Relaxed structures from a DFT study of Ti substituting for Sc at the coincidence interface of Al3Sc(111) with N-terminated TiN(111)

They can include metastable forms and reference structures, such as a clean host or a free molecule. Learned potentials proposed many of the starting structures, and made any amorphous part.

A periodic cell (Al54N48Sc17Ti37), relaxed in r2SCAN with the first 36 atoms held:
156
Lattice="8.6688 5.0049 0 -8.6688 5.0049 0 2.8896 -1.6683 21.8474" pbc="T T T"
Ti 1.438 -0.829 17.757
Ti -2.889 1.67 17.79
Ti -0.014 1.67 17.79
Ti 2.89 1.67 17.79
Ti 5.765 1.67 17.79
Ti -4.341 4.185 17.79
Ti -1.451 4.177 17.757
Ti 1.438 4.185 17.79
Ti 4.328 4.176 17.757
Ti 7.218 4.185 17.79
Ti 0.001 6.675 17.79
Ti 2.876 6.675 17.79
N 0.024 -0.012 19.089
N 2.853 -0.012 19.089
N -1.451 2.543 19.089
N 4.328 2.543 19.089
N -2.866 4.993 19.089
N -0.037 4.993 19.089
N 2.913 4.993 19.089
N 5.742 4.993 19.089
N 1.438 7.548 19.089
N -4.341 2.508 19.23
N 1.438 2.508 19.23
N 7.218 2.508 19.23
Al 1.438 0.788 20.223
Al -5.83 3.368 20.223
Al -2.852 3.368 20.223
Al -0.051 3.368 20.223
Al 2.928 3.368 20.223
Al 5.728 3.368 20.223
Al 8.707 3.368 20.223
Al -1.451 5.793 20.223
Al 4.328 5.793 20.223
Sc -1.451 0.84 20.412
Sc 4.328 0.84 20.412
Sc 1.438 5.845 20.412
Sc -1.452 0.841 0.827
Al 1.437 0.83 0.845
Al -5.796 3.349 0.843
Al -2.888 3.349 0.846
Al 2.891 3.35 0.845
Al -0.017 3.35 0.843
Al 5.762 3.35 0.843
Sc -4.342 5.846 0.832
Al -1.451 5.835 0.845
Sc 1.437 5.846 0.828
Al 4.327 5.834 0.843
Al 0.003 8.355 0.844
Al -2.893 1.672 3.217
Al -0.011 1.674 3.216
Al 2.891 1.671 3.225
Sc -7.225 4.181 3.208
Al -4.342 4.186 3.225
Sc -1.458 4.181 3.208
Al 1.436 4.183 3.217
Sc 4.327 4.17 3.208
Al 7.219 4.183 3.217
Al -2.904 6.676 3.224
Al -0.001 6.679 3.217
Al 2.88 6.677 3.216
Al -0.006 0.01 5.578
Al -1.454 2.511 5.579
Sc 1.433 2.514 5.59
Al 4.328 2.487 5.608
Al -5.765 5.025 5.609
Al -2.917 5.025 5.608
Al -0.008 5.015 5.579
Al 2.882 5.011 5.579
Al 5.773 5.01 5.579
Sc -1.446 7.519 5.59
Al 1.441 7.516 5.578
Sc 4.328 7.51 5.59
Al 1.478 0.857 7.944
Al 0.006 3.337 7.942
Al 2.891 3.304 7.944
Al 5.764 3.303 7.946
Al -5.753 3.372 7.945
Al -2.928 3.37 7.944
Ti -4.34 5.845 7.945
Al -1.491 5.859 7.943
Al 4.328 5.861 7.94
Al -0.019 8.341 7.94
Sc -1.45 0.841 7.956
Sc 1.438 5.848 7.956
Sc -1.444 4.176 10.211
Sc 4.328 4.189 10.211
Sc 1.43 9.181 10.211
Al -0.044 1.65 10.394
Al -2.853 1.658 10.395
Al 2.929 1.65 10.364
Al -4.342 4.234 10.364
Al 1.443 4.226 10.395
Al 7.211 4.226 10.395
Al -2.942 6.656 10.362
Al 0.032 6.654 10.396
Al 2.84 6.663 10.394
N -4.341 2.516 11.389
N 1.441 2.511 11.39
N 7.215 2.511 11.389
N -0.041 0.026 11.534
N 2.916 0.028 11.503
N -1.449 2.475 11.533
N 4.328 2.474 11.503
N -2.929 5.033 11.504
N 0.027 5.031 11.533
N 2.851 5.034 11.533
N 5.804 5.035 11.532
N 1.436 7.479 11.533
Ti 1.442 0.835 12.824
Ti 4.328 0.842 12.844
Ti -5.789 3.35 12.823
Ti -0.012 3.347 12.829
Ti 2.891 3.344 12.823
Ti 5.766 3.344 12.823
Ti 8.668 3.348 12.828
Ti -2.893 3.351 12.823
Ti -1.456 5.84 12.823
Ti 4.328 5.839 12.828
Ti -1.452 0.842 12.861
Ti 1.438 5.847 12.861
N 1.438 -0.827 14.046
N -1.452 4.178 14.046
N 4.328 4.177 14.046
N -2.902 1.68 14.063
N 0 1.678 14.063
N 2.879 1.677 14.059
N 5.776 1.678 14.06
N -4.342 4.173 14.06
N 1.439 4.17 14.063
N 7.216 4.17 14.063
N -0.014 6.683 14.063
N 2.888 6.685 14.063
Ti -0.006 0.007 15.308
Ti 2.885 0.008 15.305
Ti -4.341 2.509 15.307
Ti -1.452 2.51 15.308
Ti 1.438 2.51 15.308
Ti 4.328 2.508 15.305
Ti 7.218 2.509 15.307
Ti -2.898 5.013 15.305
Ti -0.008 5.012 15.307
Ti 2.883 5.011 15.308
Ti 5.772 5.011 15.308
Ti 1.439 7.515 15.308
N -1.451 0.84 16.567
N 1.439 0.847 16.552
N 4.328 0.841 16.567
N -5.78 3.341 16.552
N -2.902 3.341 16.553
N 0 3.34 16.553
N 2.878 3.339 16.553
N 5.778 3.339 16.552
N 8.656 3.339 16.553
N 1.438 5.846 16.567
N -1.452 5.852 16.552
N 4.328 5.853 16.553

A periodic cell (Al54N48Sc17Ti37), relaxed in r2SCAN with the first 36 atoms held:
156
Lattice="8.6688 5.0049 0 -8.6688 5.0049 0 2.8896 -1.6683 21.8474" pbc="T T T"
Ti 1.438 -0.829 17.757
Ti -2.889 1.67 17.79
Ti -0.014 1.67 17.79
Ti 2.89 1.67 17.79
Ti 5.765 1.67 17.79
Ti -4.341 4.185 17.79
Ti -1.451 4.177 17.757
Ti 1.438 4.185 17.79
Ti 4.328 4.176 17.757
Ti 7.218 4.185 17.79
Ti 0.001 6.675 17.79
Ti 2.876 6.675 17.79
N 0.024 -0.012 19.089
N 2.853 -0.012 19.089
N -1.451 2.543 19.089
N 4.328 2.543 19.089
N -2.866 4.993 19.089
N -0.037 4.993 19.089
N 2.913 4.993 19.089
N 5.742 4.993 19.089
N 1.438 7.548 19.089
N -4.341 2.508 19.23
N 1.438 2.508 19.23
N 7.218 2.508 19.23
Al 1.438 0.788 20.223
Al -5.83 3.368 20.223
Al -2.852 3.368 20.223
Al -0.051 3.368 20.223
Al 2.928 3.368 20.223
Al 5.728 3.368 20.223
Al 8.707 3.368 20.223
Al -1.451 5.793 20.223
Al 4.328 5.793 20.223
Sc -1.451 0.84 20.412
Sc 4.328 0.84 20.412
Sc 1.438 5.845 20.412
Sc -1.452 0.841 0.827
Al 1.438 0.83 0.843
Al -5.796 3.35 0.842
Al -2.888 3.349 0.844
Al -0.016 3.349 0.843
Al 2.892 3.35 0.844
Al 5.762 3.35 0.842
Sc -4.341 5.846 0.828
Al -1.452 5.836 0.844
Sc 1.436 5.846 0.826
Al 4.327 5.835 0.843
Al 0.002 8.355 0.844
Al -2.892 1.673 3.221
Al -0.011 1.673 3.22
Al 2.885 1.674 3.218
Sc -7.231 4.177 3.199
Al -4.341 4.183 3.221
Sc -1.452 4.177 3.199
Al 1.437 4.183 3.221
Sc 4.328 4.178 3.2
Al 7.217 4.18 3.219
Al -2.9 6.677 3.22
Al -0.003 6.677 3.22
Al 2.881 6.679 3.217
Al -0.012 0.009 5.573
Sc -4.329 2.518 5.606
Al -1.451 2.512 5.582
Sc 1.427 2.518 5.606
Al 4.326 2.505 5.572
Al -5.782 5.018 5.574
Al -2.896 5.012 5.582
Al -0.007 5.012 5.582
Al 2.879 5.018 5.573
Al 5.778 5.014 5.574
Sc -1.451 7.503 5.606
Al 1.441 7.51 5.572
Al 1.433 0.858 7.946
Al -5.769 3.343 7.947
Al 2.868 3.342 7.945
Al 5.784 3.332 7.947
Sc 7.219 5.838 7.95
Sc -4.348 5.853 7.95
Al 4.335 5.863 7.946
Al -0.016 8.337 7.945
Al -2.886 3.35 8.009
Al -0.016 3.35 8.009
Al -1.451 5.836 8.009
Sc 1.447 5.852 7.95
Sc -7.231 4.18 10.22
Ti -1.452 4.18 10.206
Sc 4.327 4.18 10.22
Al 2.94 1.643 10.402
Al -2.845 1.689 10.39
Al -0.057 1.688 10.389
Al -4.305 4.218 10.39
Al 1.402 4.219 10.39
Al 7.216 4.246 10.402
Al -2.912 6.633 10.388
Al 0.01 6.632 10.39
Al 2.826 6.649 10.401
N 1.445 2.509 11.396
N 7.218 2.52 11.396
N 4.321 7.513 11.397
N -0.036 0.035 11.53
N 2.921 0.021 11.529
N -1.451 2.495 11.525
N 4.336 2.473 11.53
N -2.911 5.022 11.526
N 0.009 5.022 11.525
N 2.845 5.026 11.531
N 5.802 5.041 11.529
N 1.43 7.478 11.53
Ti 1.438 0.833 12.828
Ti -5.793 3.348 12.828
Ti 2.89 3.349 12.827
Ti 5.766 3.348 12.828
Ti 8.67 3.348 12.827
Ti -2.881 3.352 12.813
Ti -0.021 3.352 12.813
Ti -1.452 5.828 12.813
Ti 4.327 5.838 12.828
Ti -1.451 0.849 12.858
Ti 4.334 0.839 12.858
Ti 1.431 5.843 12.859
N 1.438 -0.827 14.049
N -1.452 4.178 14.046
N 4.328 4.178 14.05
N -2.904 1.681 14.064
N 0 1.681 14.064
N 2.882 1.676 14.061
N 5.781 1.679 14.064
N -4.34 4.169 14.064
N 1.437 4.169 14.065
N 7.217 4.176 14.061
N -0.016 6.684 14.064
N 2.883 6.681 14.061
Ti -0.006 0.005 15.31
Ti 2.881 0.007 15.309
Ti -4.344 2.508 15.309
Ti -1.452 2.509 15.309
Ti 1.441 2.508 15.309
Ti 4.326 2.51 15.31
Ti 7.217 2.512 15.309
Ti -2.897 5.012 15.309
Ti -0.007 5.012 15.308
Ti 2.885 5.012 15.31
Ti 5.772 5.01 15.31
Ti 1.44 7.516 15.309
N -1.451 0.84 16.568
N 1.438 0.848 16.553
N 4.328 0.84 16.568
N -5.779 3.34 16.554
N -2.902 3.339 16.553
N 0 3.34 16.552
N 2.877 3.34 16.554
N 5.779 3.339 16.554
N 8.657 3.339 16.554
N 1.439 5.846 16.568
N -1.451 5.853 16.552
N 4.329 5.853 16.554

A slab (Al54N48Sc17Ti37), relaxed in r2SCAN with the first 36 atoms held:
156
Lattice="8.6688 5.0049 0 -8.6688 5.0049 0 0 0 33.49" pbc="T T F"
Ti -2.889 1.67 12.505
Ti -0.014 1.67 12.505
Ti 2.89 1.67 12.505
Ti -7.231 4.176 12.472
Ti -4.341 4.185 12.505
Ti -1.452 4.176 12.472
Ti 1.438 4.185 12.505
Ti 4.328 4.176 12.472
Ti 7.217 4.185 12.505
Ti -2.904 6.675 12.505
Ti 0.001 6.675 12.505
Ti 2.876 6.675 12.505
N -1.452 2.543 13.804
N 4.328 2.543 13.804
N -8.645 4.993 13.804
N -5.816 4.993 13.804
N -2.866 4.993 13.804
N -0.037 4.993 13.804
N 2.913 4.993 13.804
N 5.742 4.993 13.804
N 1.438 7.548 13.804
N -4.341 2.508 13.945
N 1.438 2.508 13.945
N -1.451 7.513 13.945
Al -5.83 3.368 14.939
Al -2.852 3.368 14.939
Al -0.051 3.368 14.939
Al 2.928 3.368 14.939
Al 5.728 3.368 14.939
Al -7.231 5.793 14.939
Al -1.451 5.793 14.939
Al 4.328 5.793 14.939
Al 0.038 8.373 14.939
Sc -1.452 0.84 15.127
Sc -4.341 5.845 15.127
Sc 1.438 5.845 15.127
Ti -1.451 4.176 5.437
N -1.451 2.632 6.42
N -2.789 4.949 6.419
N -0.114 4.949 6.419
N -0.021 0.022 6.492
N -5.765 5.015 6.492
N 2.862 5.015 6.492
N 5.787 5.027 6.492
N -4.334 7.493 6.492
N 1.431 7.493 6.492
N -4.307 2.529 6.553
N 1.404 2.528 6.553
N -1.451 7.473 6.553
Ti 2.9 3.339 7.359
Ti 5.767 3.358 7.359
Ti -7.22 5.832 7.359
Ti 4.317 5.832 7.359
Ti 7.218 5.83 7.356
Ti -4.354 5.852 7.356
Ti 1.451 5.852 7.355
Ti 2.866 8.344 7.359
Ti -0.001 8.363 7.359
Ti -2.978 3.295 7.588
Ti 0.075 3.295 7.588
Ti -1.451 5.939 7.588
N -2.888 1.675 8.83
N -0.015 1.674 8.83
N -7.231 4.177 8.824
N -4.336 4.183 8.83
N 1.433 4.183 8.83
N 4.328 4.176 8.823
N 7.217 4.199 8.823
N -5.767 6.668 8.822
N -2.9 6.672 8.83
N -0.003 6.672 8.83
N 2.864 6.668 8.823
N -1.452 4.177 8.9
Ti -0.003 0.025 10.042
Ti -5.771 4.997 10.043
Ti 2.868 4.997 10.042
Ti 5.769 5.029 10.042
Ti -4.323 7.505 10.042
Ti 1.42 7.504 10.042
Ti -1.452 2.509 10.102
Ti 1.465 2.492 10.075
Ti -2.894 5.009 10.102
Ti -0.008 5.008 10.102
Ti -1.451 7.543 10.077
Ti 4.302 7.497 10.075
N 1.445 0.837 11.284
N -2.913 3.332 11.292
N 0.011 3.332 11.292
N 2.889 3.337 11.283
N 5.774 3.35 11.283
N -4.347 5.847 11.297
N 1.444 5.848 11.297
N 4.321 5.842 11.283
N 7.218 5.838 11.298
N -1.451 5.864 11.292
N 2.877 8.342 11.283
N -0.008 8.354 11.283
Al -2.905 1.682 17.402
Al 0.004 1.682 17.403
Al 2.875 1.681 17.407
Sc -7.23 4.177 17.384
Al -4.341 4.165 17.399
Sc -1.451 4.178 17.384
Al 1.438 4.165 17.403
Sc 4.329 4.178 17.384
Al 7.218 4.166 17.4
Al -2.886 6.687 17.399
Al -0.016 6.686 17.402
Al 2.892 6.685 17.401
Sc -4.342 2.51 19.749
Sc -1.452 7.516 19.75
Al -0.006 0.007 19.772
Al -1.453 2.514 19.774
Sc 1.438 2.51 19.756
Al 4.328 2.514 19.774
Al -5.788 5.011 19.773
Al -2.896 5.013 19.77
Al -0.008 5.013 19.773
Al 2.883 5.013 19.771
Al 5.771 5.013 19.77
Al 1.438 7.517 19.771
Sc -1.447 0.849 22.142
Al 1.437 0.844 22.137
Al -2.891 3.346 22.12
Al -0.009 3.348 22.135
Al 2.883 3.347 22.135
Al 5.765 3.345 22.123
Al -5.788 3.353 22.121
Al -1.449 5.845 22.124
Sc 1.436 5.842 22.144
Al 4.322 5.845 22.122
Sc -4.349 5.854 22.141
Al -0.007 8.358 22.122
Al -2.873 1.674 24.521
Al -4.352 4.214 24.516
Sc -1.467 4.191 24.454
Sc 4.334 4.191 24.453
Al 7.219 4.214 24.518
Al -2.93 6.678 24.523
Al 0.009 6.667 24.523
Al 2.857 6.666 24.52
Sc 1.434 9.175 24.453
Al 0.015 1.696 24.637
Al 2.852 1.697 24.633
Al 1.434 4.154 24.638
Sc -4.348 2.524 26.809
Sc -1.459 7.528 26.813
Al -1.496 2.445 26.875
Al -5.711 5.031 26.871
Al 8.572 5.025 26.874
Al 0.029 5.094 26.878
Al 2.835 5.094 26.875
Al -4.313 7.452 26.877
Al -2.899 5.023 26.979
Al 5.759 5.024 26.983
Al 1.432 7.533 26.983

A slab (Al54N48Sc17Ti37), relaxed in r2SCAN with the first 36 atoms held:
156
Lattice="8.6688 5.0049 0 -8.6688 5.0049 0 0 0 33.49" pbc="T T F"
Ti -2.889 1.67 12.505
Ti -0.014 1.67 12.505
Ti 2.89 1.67 12.505
Ti -7.231 4.176 12.472
Ti -4.341 4.185 12.505
Ti -1.452 4.176 12.472
Ti 1.438 4.185 12.505
Ti 4.328 4.176 12.472
Ti 7.217 4.185 12.505
Ti -2.904 6.675 12.505
Ti 0.001 6.675 12.505
Ti 2.876 6.675 12.505
N -1.452 2.543 13.804
N 4.328 2.543 13.804
N -8.645 4.993 13.804
N -5.816 4.993 13.804
N -2.866 4.993 13.804
N -0.037 4.993 13.804
N 2.913 4.993 13.804
N 5.742 4.993 13.804
N 1.438 7.548 13.804
N -4.341 2.508 13.945
N 1.438 2.508 13.945
N -1.451 7.513 13.945
Al -5.83 3.368 14.939
Al -2.852 3.368 14.939
Al -0.051 3.368 14.939
Al 2.928 3.368 14.939
Al 5.728 3.368 14.939
Al -7.231 5.793 14.939
Al -1.451 5.793 14.939
Al 4.328 5.793 14.939
Al 0.038 8.373 14.939
Sc -1.452 0.84 15.127
Sc -4.341 5.845 15.127
Sc 1.438 5.845 15.127
N -0.006 0.004 6.503
N -4.341 2.507 6.504
N -1.451 2.507 6.503
N 1.439 2.507 6.504
N 4.328 2.507 6.503
N -5.786 5.009 6.503
N -2.896 5.009 6.503
N -0.006 5.009 6.503
N 2.884 5.009 6.503
N 5.773 5.009 6.503
N -1.451 7.512 6.504
N 1.439 7.512 6.503
Ti -1.451 0.839 7.331
Ti 1.439 0.838 7.332
Ti -5.785 3.341 7.332
Ti -2.895 3.341 7.332
Ti -0.006 3.341 7.332
Ti 2.884 3.341 7.332
Ti 5.773 3.341 7.332
Ti -4.341 5.843 7.331
Ti -1.451 5.843 7.332
Ti 1.439 5.844 7.331
Ti 4.328 5.843 7.332
Ti -0.006 8.346 7.332
N -2.896 1.673 8.868
N -0.007 1.673 8.868
N 2.884 1.673 8.868
N -7.23 4.176 8.867
N -4.341 4.176 8.868
N -1.451 4.176 8.867
N 1.439 4.176 8.869
N 4.328 4.176 8.867
N 7.218 4.176 8.869
N -2.896 6.678 8.868
N -0.006 6.678 8.868
N 2.883 6.678 8.868
Ti -0.008 0.007 10.025
Ti -4.341 2.508 10.033
Ti -1.451 2.506 10.025
Ti 1.439 2.508 10.033
Ti 4.328 2.506 10.025
Ti -5.783 5.011 10.025
Ti -2.897 5.012 10.024
Ti -0.004 5.011 10.025
Ti 2.882 5.012 10.025
Ti 5.775 5.011 10.025
Ti -1.451 7.513 10.033
Ti 1.439 7.511 10.025
N -1.451 0.84 11.29
N 1.438 0.844 11.277
N -5.782 3.34 11.276
N -2.9 3.34 11.276
N -0.003 3.34 11.276
N 2.879 3.34 11.277
N 5.777 3.34 11.276
N -4.341 5.845 11.29
N -1.451 5.849 11.277
N 1.438 5.845 11.29
N 4.328 5.849 11.277
N -0.01 8.345 11.277
Al -2.906 1.681 17.403
Al 0.003 1.681 17.401
Al 2.874 1.681 17.403
Sc -7.23 4.177 17.386
Al -4.341 4.164 17.4
Sc -1.451 4.177 17.385
Al 1.438 4.164 17.399
Sc 4.328 4.177 17.385
Al -2.886 6.687 17.401
Al -0.016 6.686 17.403
Al 2.893 6.687 17.401
Al -1.452 9.169 17.4
Sc -4.342 2.51 19.748
Sc 1.437 2.51 19.747
Sc -1.452 7.515 19.748
Al -0.006 0.005 19.774
Al -1.453 2.513 19.775
Al 4.328 2.513 19.775
Al -5.789 5.01 19.775
Al -2.895 5.011 19.775
Al -0.01 5.011 19.774
Al 2.884 5.011 19.773
Al 5.769 5.011 19.776
Al 1.438 7.518 19.777
Sc -1.451 0.846 22.141
Al 1.436 0.835 22.128
Al -5.789 3.344 22.132
Al -2.899 3.348 22.133
Al 5.772 3.349 22.133
Al -0.016 3.35 22.125
Al 2.89 3.35 22.125
Al -1.456 5.849 22.136
Sc 1.436 5.845 22.142
Al 4.328 5.849 22.136
Sc -4.347 5.851 22.141
Al -0.007 8.349 22.132
Al -2.877 1.667 24.539
Al -0.029 1.669 24.522
Sc -7.235 4.178 24.479
Al -4.347 4.21 24.533
Sc -1.459 4.184 24.48
Al 1.434 4.204 24.518
Sc 4.327 4.185 24.48
Al 7.214 4.211 24.533
Al -5.772 6.674 24.523
Al -2.925 6.672 24.539
Al 0.013 6.67 24.54
Al 2.855 6.671 24.538
Ti 1.431 2.522 26.616
Sc -4.347 2.523 26.821
Sc -1.46 7.527 26.821
Al -0.002 0.087 26.986
Al -1.394 2.499 26.993
Al 4.259 2.497 26.993
Al -2.943 5.047 26.986
Al 0.038 4.98 26.991
Al 2.824 4.98 26.986
Al 5.804 5.047 26.99
Al -5.805 5.092 26.994
Al 1.432 7.481 26.989

A slab (Al54N48Sc17Ti37), relaxed in r2SCAN with the first 36 atoms held:
156
Lattice="8.6688 5.0049 0 -8.6688 5.0049 0 0 0 33.49" pbc="T T F"
Ti -2.889 1.67 12.505
Ti -0.014 1.67 12.505
Ti 2.89 1.67 12.505
Ti -7.231 4.176 12.472
Ti -4.341 4.185 12.505
Ti -1.452 4.176 12.472
Ti 1.438 4.185 12.505
Ti 4.328 4.176 12.472
Ti 7.217 4.185 12.505
Ti -2.904 6.675 12.505
Ti 0.001 6.675 12.505
Ti 2.876 6.675 12.505
N -1.452 2.543 13.804
N 4.328 2.543 13.804
N -8.645 4.993 13.804
N -5.816 4.993 13.804
N -2.866 4.993 13.804
N -0.037 4.993 13.804
N 2.913 4.993 13.804
N 5.742 4.993 13.804
N 1.438 7.548 13.804
N -4.341 2.508 13.945
N 1.438 2.508 13.945
N -1.451 7.513 13.945
Al -5.83 3.368 14.939
Al -2.852 3.368 14.939
Al -0.051 3.368 14.939
Al 2.928 3.368 14.939
Al 5.728 3.368 14.939
Al -7.231 5.793 14.939
Al -1.451 5.793 14.939
Al 4.328 5.793 14.939
Al 0.038 8.373 14.939
Sc -1.452 0.84 15.127
Sc -4.341 5.845 15.127
Sc 1.438 5.845 15.127
N -0.006 0.004 6.502
N -4.34 2.507 6.503
N -1.451 2.507 6.502
N 1.439 2.507 6.503
N 4.328 2.507 6.502
N -5.786 5.009 6.502
N -2.895 5.009 6.502
N -0.006 5.009 6.502
N 2.884 5.009 6.502
N 5.773 5.009 6.502
N -1.451 7.512 6.503
N 1.439 7.512 6.502
Ti -1.451 0.839 7.33
Ti 1.439 0.838 7.331
Ti -5.785 3.341 7.331
Ti -2.895 3.341 7.331
Ti -0.006 3.341 7.331
Ti 2.884 3.341 7.331
Ti 5.773 3.341 7.331
Ti -4.34 5.843 7.329
Ti -1.451 5.843 7.331
Ti 1.439 5.843 7.33
Ti 4.328 5.843 7.331
Ti -0.006 8.346 7.331
N -2.896 1.673 8.867
N -0.007 1.673 8.868
N 2.884 1.673 8.868
N -7.23 4.176 8.866
N -4.341 4.176 8.868
N -1.451 4.176 8.866
N 1.439 4.176 8.868
N 4.328 4.176 8.866
N 7.218 4.176 8.868
N -2.896 6.678 8.868
N -0.006 6.678 8.868
N 2.883 6.678 8.868
Ti -0.008 0.007 10.025
Ti -4.34 2.508 10.033
Ti -1.451 2.506 10.025
Ti 1.439 2.508 10.033
Ti 4.328 2.506 10.025
Ti -5.783 5.011 10.025
Ti -2.897 5.012 10.024
Ti -0.004 5.011 10.025
Ti 2.882 5.012 10.025
Ti 5.775 5.011 10.024
Ti -1.451 7.513 10.033
Ti 1.439 7.511 10.025
N -1.451 0.84 11.29
N 1.438 0.844 11.277
N -5.782 3.34 11.276
N -2.9 3.34 11.276
N -0.003 3.34 11.276
N 2.879 3.34 11.277
N 5.777 3.34 11.276
N -4.341 5.845 11.29
N -1.451 5.849 11.277
N 1.438 5.845 11.29
N 4.328 5.849 11.277
N -0.01 8.345 11.277
Al -2.907 1.682 17.403
Al 0.004 1.682 17.401
Al 2.873 1.682 17.403
Sc -7.23 4.177 17.383
Al -4.342 4.163 17.4
Sc -1.452 4.177 17.383
Al 1.438 4.164 17.4
Sc 4.328 4.178 17.383
Al -2.885 6.688 17.401
Al -0.017 6.688 17.404
Al 2.893 6.687 17.401
Al -1.452 9.17 17.401
Al -0.007 0.006 19.769
Sc -4.338 2.513 19.756
Al -1.453 2.518 19.771
Sc 1.433 2.513 19.756
Al 4.325 2.514 19.77
Al -5.79 5.013 19.77
Al -2.891 5.01 19.771
Al -0.014 5.009 19.772
Al 2.884 5.013 19.768
Al 5.769 5.01 19.77
Sc -1.452 7.512 19.756
Al 1.439 7.518 19.77
Sc -1.454 0.841 22.124
Al 1.434 0.846 22.136
Al -5.787 3.348 22.133
Al 2.88 3.348 22.133
Al 5.772 3.345 22.135
Al -2.878 3.358 22.14
Al -0.029 3.358 22.14
Al -1.454 5.828 22.145
Sc -4.346 5.852 22.124
Sc 1.438 5.851 22.124
Al 4.327 5.851 22.137
Al -0.009 8.35 22.134
Ti -1.456 4.182 24.361
Al -2.856 1.706 24.522
Al -0.057 1.706 24.521
Sc -7.235 4.184 24.466
Al -4.3 4.21 24.516
Al 1.388 4.211 24.517
Sc 4.322 4.184 24.466
Al 7.213 4.218 24.523
Al -2.899 6.635 24.521
Al -0.012 6.635 24.523
Al -5.759 6.668 24.528
Al 2.847 6.668 24.527
Sc -4.356 2.519 26.811
Sc 1.439 2.518 26.811
Sc -1.459 7.536 26.813
Al -1.457 2.557 26.922
Al -2.871 5.006 26.92
Al -0.045 5.005 26.925
Al -0.048 0.045 26.951
Al -5.755 5.042 26.96
Al 2.836 5.043 26.952
Al 5.8 5.049 26.955
Al -4.344 7.484 26.959
Al 1.428 7.486 26.958
